DFT results

Sc5AlN6 (100) (C2/m, no. 12), 9.4 Å film by GGA-PBE -> surface energy σ 2.50 J m-2
Mn2GaAl (Pmmm), (110) surface, 13.0 Å film by GGA-PBE -> surface energy σ 1.51 J m-2
C40 CrSi2 (P6222), (0001) surface, 10.5 Å film by optB86b-vdW -> surface energy σ 2.22 J m-2
InGaAlAs3 (100) (Imm2, no. 44), 8.3 Å film by TPSS (remark: doubtful: it includes the strain energy of another functional's geometry) -> surface energy σ 0.56 J m-2
zirconium orthogermanate (010) (Cmmm, no. 65), 6.7 Å film by GGA-PBEsol -> surface energy σ 0.90 J m-2
Pt5NiSi3 (010) (Amm2, no. 38), 16.9 Å film by PET-OMat-S (machine-learned potential) -> surface energy σ 1.42 J m-2
γ-molybdenum monocarbide (11-20) (P-6m2, no. 187), 7.2 Å film by GGA-PBEsol -> surface energy σ 3.73 J m-2
Pb6SSe2Te3 (010) (C2/m, no. 12), 13.2 Å film by GGA-PBE (remark: doubtful: it includes the strain energy of another functional's geometry) -> surface energy σ 0.26 J m-2